We ran G₀W₀@r2SCAN, before the exciton on wurtz-kesterite Li2ZnSnS4 and found that its calculated band gap by G0W0, before the exciton is 4.03 eV.
We ran G₀W₀@r2SCAN, before the exciton on ordered Mg0.75Zn0.25S in P-43m and found that its calculated band gap by G0W0, before the exciton is 5.00 eV.
We ran G₀W₀@r2SCAN, before the exciton on ordered MoSe0.5S1.5 in P2_1/m and found that its calculated band gap by G0W0, before the exciton is 1.29 eV.
We ran G₀W₀@r2SCAN, before the exciton on BaZnP2O7 in P-1 and found that its calculated band gap by G0W0, before the exciton is 7.952 eV.
When AuAsO4 in C2/c is calculated with G₀W₀@r2SCAN, before the exciton, the calculated band gap by G0W0, before the exciton is 4.30 eV.
We ran G₀W₀@r2SCAN, before the exciton on Mg(CH5N3)6(BH4)2 in R-3 and found that its calculated band gap by G0W0, before the exciton is 7.71 eV.
We ran G₀W₀@r2SCAN, before the exciton on Al2Ge2O7 in C2/c and found that its calculated band gap by G0W0, before the exciton is 7.01 eV.
When Sr4CdO5 in I4/m is calculated with G₀W₀@r2SCAN, before the exciton, the calculated band gap by G0W0, before the exciton is 4.11 eV.
When tetragonal Y2Ge2O7 is calculated with G₀W₀@r2SCAN, before the exciton, the calculated band gap by G0W0, before the exciton is 6.70 eV.
We ran G₀W₀@r2SCAN, before the exciton on Mg2CdO3 in P-3m1 and found that its calculated band gap by G0W0, before the exciton is 4.37 eV.
We ran G₀W₀@r2SCAN, before the exciton on SrCaMgSi2O7 in P2_1 and found that its calculated band gap by G0W0, before the exciton is 7.76 eV.
When Sr2Si5N8 in Pmn21 is calculated with G₀W₀@r2SCAN, before the exciton, the calculated band gap by G0W0, before the exciton is 5.10 eV.